## orthorhombic IrAsS₃ (space group Pnma, orthorhombic)
HSE06+D3 results
high-frequency relative permittivity: 12.72
lowest zone-center optical phonon frequency: 54 cm-1
wavenumber of the highest vibrational mode at the Brillouin zone center with TO–LO splitting: 424 cm-1

## SrNbO2N (space group Ima2)
r²SCANh results
high-frequency relative permittivity: 7.33
lowest zone-center optical phonon frequency: -261 cm-1
wavenumber of the highest vibrational mode at the Brillouin zone center with TO–LO splitting: 1000 cm-1

## orthorhombic LuCuO₃ (space group Pnma, orthorhombic)
HSE06, on the structure from r²SCAN+U results
high-frequency relative permittivity: 8.97

## tetragonal Ba₃SiO₅ (tribarium silicate) (space group I4/mcm, tetragonal)
r2SCAN results
high-frequency relative permittivity: 3.55
lowest zone-center optical phonon frequency: 43 cm-1
wavenumber of the highest vibrational mode at the Brillouin zone center with TO–LO splitting: 952 cm-1

## tetragonal Rb₂ZrAs₂ (space group P4̄m2, tetragonal)
r2SCAN results
high-frequency relative permittivity: 7.67

## cubic RaHfO₃ (space group Pm3̄m, cubic)
r2SCAN results
high-frequency relative permittivity: 4.40
lowest zone-center optical phonon frequency: 113 cm-1
wavenumber of the highest vibrational mode at the Brillouin zone center with TO–LO splitting: 636 cm-1
mean polar phonon frequency: 183 cm-1

## monoclinic Ir₅Ta₉O₃₀ (space group C2, monoclinic)
r²SCANh results
high-frequency relative permittivity: 6.16
lowest zone-center optical phonon frequency: 64 cm-1
wavenumber of the highest vibrational mode at the Brillouin zone center with TO–LO splitting: 863 cm-1

## triclinic TlBaLaSi₃O₉ (space group P1̄, triclinic)
r2SCAN results
high-frequency relative permittivity: 3.25
lowest zone-center optical phonon frequency: 28 cm-1
wavenumber of the highest vibrational mode at the Brillouin zone center with TO–LO splitting: 1070 cm-1

## cubic Cs₂In₂O₃ (space group P2₁3, cubic)
r2SCAN results
high-frequency relative permittivity: 4.39

## Pr3HfAs2F7 (space group R3m)
r2SCAN results
high-frequency relative permittivity: 8.12
frequency of the lowest-lying optical mode: 44 cm-1
wavenumber of the highest vibrational mode at the Brillouin zone center with TO–LO splitting: 475 cm-1
maximum principal refractive index n_max: 3.17
maximum principal value of the hafnium Born effective charge tensor: 7.33 e

## monoclinic K₂W₂O₇ (potassium ditungstate) (space group P2₁/c, monoclinic)
r²SCANh results
high-frequency relative permittivity: 3.63
lowest zone-center optical phonon frequency: 26 cm-1
wavenumber of the highest vibrational mode at the Brillouin zone center with TO–LO splitting: 947 cm-1

## LiBiS2 (space group R-3m)
r2SCAN results
high-frequency relative permittivity: 8.66
lowest zone-center optical phonon frequency: 55 cm-1
wavenumber of the highest vibrational mode at the Brillouin zone center with TO–LO splitting: 332 cm-1
mean polar phonon frequency: 57 cm-1